Simulation summary

formula, case, functional, remark, result
carbon-depositing step CH₃C(C)CH* → CH₃CCH* + C* on mixed aluminum/nickel-terminated NiAl(110), -, harmonic transition-state theory on optB88-vdW//rev-vdW-DF2, the same calculation in rev-vdW-DF2 missed its lab check on barriers, "log10 of the forward rate constant in s⁻¹ (200 °C) 2.2; log10 of the forward rate constant in s⁻¹ (300 °C) 4.2; log10 of the forward rate constant in s⁻¹ (400 °C) 5.5; log10 of the backward rate constant in s⁻¹ (300 °C, per site at unit coverages) 4.0"
*Al(CH₃)₂Cl + *CuI → *Al(CH₃)₂ClI + *Cu on Al-terminated θ-phase CuAl₂(001), -, harmonic transition-state theory on r2SCAN+rVV10//rev-vdW-DF2, "the same calculation in rev-vdW-DF2 missed its lab check on barriers; only an estimate, as no saddle converged", "log10 of the forward rate constant in s⁻¹ (200 °C, per site at unit coverages) 3.9; log10 of the forward rate constant in s⁻¹ (300 °C, per site at unit coverages) 5.2; log10 of the forward rate constant in s⁻¹ (400 °C, per site at unit coverages) 6.1"
decomposition of adsorbed SiH₃SiH₂ to adsorbed SiH₃ and adsorbed SiH₂ on the Cu(111) surface, -, harmonic transition-state theory on RPBE//rev-vdW-DF2, -, "log10 of the forward rate constant in s⁻¹ (200 °C) 11.3; log10 of the forward rate constant in s⁻¹ (300 °C) 11.6; log10 of the forward rate constant in s⁻¹ (400 °C) 11.8; log10 of the backward rate constant in s⁻¹ (300 °C, per site at unit coverages) 11.2"
step Ti(C₂H₅)Cl₃* + H* → TiCl₃* + C₂H₆* on the Al-terminated γ-TiAl(110) surface, -, harmonic transition-state theory on optB88-vdW//rev-vdW-DF2, the same calculation in rev-vdW-DF2 missed its lab check on barriers; a much lower path may exist, "log10 of the forward rate constant in s⁻¹ (200 °C, per site at unit coverages) -0.2; log10 of the forward rate constant in s⁻¹ (300 °C, per site at unit coverages) 2.2; log10 of the forward rate constant in s⁻¹ (400 °C, per site at unit coverages) 3.9; log10 of the backward rate constant in s⁻¹ (300 °C, per site at unit coverages) 1.8"
step Zn(acac)_ad → Zn_ad + acac_ad on the Co(0001) slab, acac: acetylacetonate, harmonic transition-state theory on RPBE//rev-vdW-DF2, the saddle is mainly another motion than the bond's breaking, "log10 of the forward rate constant in s⁻¹ (200 °C) -3.4; log10 of the forward rate constant in s⁻¹ (300 °C) -0.8; log10 of the forward rate constant in s⁻¹ (400 °C) 1.0; log10 of the backward rate constant in s⁻¹ (300 °C, per site at unit coverages) 8.8"
"cleavage of hydrogen from surface-bound SiHN(CH₃)₂, with SiN(CH₃)₂ and H both staying adsorbed, on tetragonal MoSi₂(112) terminated by silicon", -, harmonic transition-state theory on RPBE//rev-vdW-DF2, "the surface itself rearranges; a lower path, on which other bonds change too, may exist; the barrier may be too low, as DFT didn't follow the whole path", log10 of the forward rate constant in s⁻¹ (200 °C) 7.4; log10 of the forward rate constant in s⁻¹ (300 °C) 8.6; log10 of the forward rate constant in s⁻¹ (400 °C) 9.4
BH₂(a) → BH(a) + H(a) on the Ir(211) facet, -, harmonic transition-state theory on optB88-vdW//rev-vdW-DF2, the same calculation in rev-vdW-DF2 missed its lab check on barriers, "log10 of the forward rate constant in s⁻¹ (200 °C) 13.0; log10 of the forward rate constant in s⁻¹ (300 °C) 13.1; log10 of the forward rate constant in s⁻¹ (400 °C) 13.1; log10 of the backward rate constant in s⁻¹ (300 °C, per site at unit coverages) 5.6"
Mo(NH₂)Cl₄* → Mo(NH₂)Cl₃* + Cl* on the Mo/N-terminated β-Mo₂N(001) surface, -, harmonic transition-state theory on rev-vdW-DF2, this method missed its lab check on barriers, "log10 of the forward rate constant in s⁻¹ (200 °C) 10.1; log10 of the forward rate constant in s⁻¹ (300 °C) 10.6; log10 of the forward rate constant in s⁻¹ (400 °C) 10.9; log10 of the backward rate constant in s⁻¹ (300 °C, per site at unit coverages) 3.9"
CH₃C(O)CCHC(CCH)CH(CH)CH₂ + O → CH₃C(O)CCHC(CCH)CH(C)CH₂ + OH reaction with all species adsorbed on Ru(101̄5), -, harmonic transition-state theory on optB88-vdW//rev-vdW-DF2, the same calculation in rev-vdW-DF2 missed its lab check on barriers, "log10 of the forward rate constant in s⁻¹ (200 °C, per site at unit coverages) -1.7; log10 of the forward rate constant in s⁻¹ (300 °C, per site at unit coverages) 1.0; log10 of the forward rate constant in s⁻¹ (400 °C, per site at unit coverages) 2.8; log10 of the backward rate constant in s⁻¹ (300 °C, per site at unit coverages) 3.5"
BCl₂(a) → BCl(a) + Cl(a) on the Rh(211) facet, -, harmonic transition-state theory on r2SCAN+rVV10//rev-vdW-DF2, the same calculation in rev-vdW-DF2 missed its lab check on barriers; the slab's lower magnetic state isn't used, "log10 of the forward rate constant in s⁻¹ (200 °C) 12.6; log10 of the forward rate constant in s⁻¹ (300 °C) 12.6; log10 of the forward rate constant in s⁻¹ (400 °C) 12.6; log10 of the backward rate constant in s⁻¹ (300 °C, per site at unit coverages) 0.5"
reaction cyclo[C(CHCH3)CHCHCHCH]* → cyclo[C(CH)CHCHCHCH]* + CH3* on Ni-terminated δ-Ni2Si(100) (axes b < a < c), -, harmonic transition-state theory on optB88-vdW//rev-vdW-DF2, the same calculation in rev-vdW-DF2 missed its lab check on barriers, "log10 of the forward rate constant in s⁻¹ (200 °C) -3.3; log10 of the forward rate constant in s⁻¹ (300 °C) -0.4; log10 of the forward rate constant in s⁻¹ (400 °C) 1.6; log10 of the backward rate constant in s⁻¹ (300 °C, per site at unit coverages) 6.0; log10 of the reaction probability per collision from the gas (300 °C) 0.0"
CHC + O → C2 + OH reaction with all species adsorbed on Mo(111), -, harmonic transition-state theory on optB88-vdW//rev-vdW-DF2, the same calculation in rev-vdW-DF2 missed its lab check on barriers, "log10 of the forward rate constant in s⁻¹ (200 °C, per site at unit coverages) 3.4; log10 of the forward rate constant in s⁻¹ (300 °C, per site at unit coverages) 5.1; log10 of the forward rate constant in s⁻¹ (400 °C, per site at unit coverages) 6.2; log10 of the backward rate constant in s⁻¹ (300 °C, per site at unit coverages) 7.2"
the reaction SiCl2N(C(CH3)(NCH(CH3)2))(CH(CH3)2)* → SiClN(C(CH3)(NCH(CH3)2))(CH(CH3)2)* + Cl* on Co/Si-terminated CoSi(100), -, harmonic transition-state theory on r2SCAN+rVV10//rev-vdW-DF2, the same calculation in rev-vdW-DF2 missed its lab check on barriers; the slab's lower magnetic state isn't used, "log10 of the forward rate constant in s⁻¹ (200 °C) 7.3; log10 of the forward rate constant in s⁻¹ (300 °C) 8.2; log10 of the forward rate constant in s⁻¹ (400 °C) 8.9; log10 of the backward rate constant in s⁻¹ (300 °C, per site at unit coverages) 7.5"
conversion of Sc(cyclo[CCHCHCHCH])* to Sc* and cyclo[CCHCHCHCH]* on Al₃Sc(111) with both Al and Sc in the terminating layer, -, harmonic transition-state theory on RPBE//rev-vdW-DF2, the saddle has no imaginary mode on a rigid slab; the program warned about an electronic state; a much lower path may exist; DFT didn't follow the whole path, "log10 of the forward rate constant in s⁻¹ (200 °C) -8.1; log10 of the forward rate constant in s⁻¹ (300 °C) -4.4; log10 of the forward rate constant in s⁻¹ (400 °C) -1.8; log10 of the backward rate constant in s⁻¹ (300 °C, per site at unit coverages) 7.5"
*SiH₂Cl → *SiH₂ + *Cl on CoSi₂(111) (Si-terminated), -, harmonic transition-state theory on rev-vdW-DF2, this method missed its lab check on barriers, "log10 of the forward rate constant in s⁻¹ (200 °C) 9.9; log10 of the forward rate constant in s⁻¹ (300 °C) 10.3; log10 of the forward rate constant in s⁻¹ (400 °C) 10.6; log10 of the backward rate constant in s⁻¹ (300 °C, per site at unit coverages) 10.5"
reaction Ti(CH3)2Cp2* → Ti(cyclo[CCHCHCHCH])(CH3)2(Cp)* + H* on Si-terminated C54-TiSi2(111) precovered with 17.6 Ti per nm², supercell area of 1.82 nm², harmonic transition-state theory on r2SCAN+rVV10//rev-vdW-DF2, "the same calculation in rev-vdW-DF2 missed its lab check on clean surfaces' barriers; the program warned about an electronic state; it may split as it lands; may include the slab's own magnetism; the barrier may be too low, as DFT didn't follow the whole path; may be too fast, as any rise to the separated fragments isn't counted", log10 of the forward rate constant in s⁻¹ (200 °C) 13.0; log10 of the forward rate constant in s⁻¹ (300 °C) 13.1; log10 of the forward rate constant in s⁻¹ (400 °C) 13.1
"RhCl(CO)₂* + SiCl₃* → Rh(CO)₂* + SiCl₄* on Si-terminated RhSi(011) (MnP-type, b < a < c)", -, harmonic transition-state theory on r2SCAN+rVV10//rev-vdW-DF2, "the same calculation in rev-vdW-DF2 missed its lab check on barriers; the path may rise further; only an estimate, as no saddle converged", "log10 of the forward rate constant in s⁻¹ (200 °C, per site at unit coverages) 5.7; log10 of the forward rate constant in s⁻¹ (300 °C, per site at unit coverages) 7.3; log10 of the forward rate constant in s⁻¹ (400 °C, per site at unit coverages) 8.4; log10 of the backward rate constant in s⁻¹ (300 °C, per site at unit coverages) 13.1"
splitting of CH₃C(CH₃)NCCH₂* into CH₃C(CH₃)NC* + CH₂* on the mixed nickel/silicon-terminated NiSi(111) surface, -, harmonic transition-state theory on optB88-vdW//rev-vdW-DF2, the same calculation in rev-vdW-DF2 missed its lab check on barriers, "log10 of the forward rate constant in s⁻¹ (200 °C) 5.5; log10 of the forward rate constant in s⁻¹ (300 °C) 6.9; log10 of the forward rate constant in s⁻¹ (400 °C) 7.8; log10 of the backward rate constant in s⁻¹ (300 °C, per site at unit coverages) 3.4"
SiH₃SiH₂SiH₂* → SiH₂SiH₂* + SiH₃* on the Si-terminated TiSi(210) surface (b < c < a), -, harmonic transition-state theory on rev-vdW-DF2, this method missed its lab check on barriers; an adsorbate has partly split, log10 of the forward rate constant in s⁻¹ (200 °C) 7.0; log10 of the forward rate constant in s⁻¹ (300 °C) 8.0; log10 of the forward rate constant in s⁻¹ (400 °C) 8.8
conversion of adsorbed Ti(NH₂)F₂ and adsorbed hydrogen into adsorbed Ti(NH₂)F and adsorbed HF on N/Ti-terminated TiN(100), -, harmonic transition-state theory on optB88-vdW//rev-vdW-DF2, the same calculation in rev-vdW-DF2 missed its lab check on barriers; freeing the products takes more than this barrier; a reactant or product has no intact minimum, "log10 of the forward rate constant in s⁻¹ (200 °C, per site at unit coverages) -5.9; log10 of the forward rate constant in s⁻¹ (300 °C, per site at unit coverages) -2.7; log10 of the forward rate constant in s⁻¹ (400 °C, per site at unit coverages) -0.4"
SiHN(CH₃)₂* → N(CH₃)₂* + SiH* on Si-terminated tetragonal WSi₂(112), -, harmonic transition-state theory on rev-vdW-DF2, this method missed its lab check on barriers; the surface itself rearranges, log10 of the forward rate constant in s⁻¹ (200 °C) 12.4; log10 of the forward rate constant in s⁻¹ (300 °C) 12.5; log10 of the forward rate constant in s⁻¹ (400 °C) 12.6
dissociation of Ti(cyclo[CCHCHCHCH])Cl₃* into TiCl₃* and cyclo[CCHCHCHCH]* on the Al-terminated Al₃Ti(110) surface, -, harmonic transition-state theory on RPBE//rev-vdW-DF2, -, "log10 of the forward rate constant in s⁻¹ (200 °C) 7.3; log10 of the forward rate constant in s⁻¹ (300 °C) 8.4; log10 of the forward rate constant in s⁻¹ (400 °C) 9.1; log10 of the backward rate constant in s⁻¹ (300 °C, per site at unit coverages) 10.9"
the reaction Ir(CH2CHCH2)(CO)3* → Ir(CO)3* + CH2CHCH2* on Al/Ir-terminated IrAl(110), -, harmonic transition-state theory on r2SCAN+rVV10//rev-vdW-DF2, the same calculation in rev-vdW-DF2 missed its lab check on barriers, "log10 of the forward rate constant in s⁻¹ (200 °C) 8.2; log10 of the forward rate constant in s⁻¹ (300 °C) 9.2; log10 of the forward rate constant in s⁻¹ (400 °C) 9.9; log10 of the backward rate constant in s⁻¹ (300 °C, per site at unit coverages) 4.2; log10 of the reaction probability per collision from the gas (300 °C) 0.0"
CH₂CCHC(a) → CHCCHC(a) + H(a) on the Ni(111) facet, -, harmonic transition-state theory on RPBE//rev-vdW-DF2, -, "log10 of the forward rate constant in s⁻¹ (200 °C) 6.9; log10 of the forward rate constant in s⁻¹ (300 °C) 8.0; log10 of the forward rate constant in s⁻¹ (400 °C) 8.8; log10 of the backward rate constant in s⁻¹ (300 °C, per site at unit coverages) 6.0"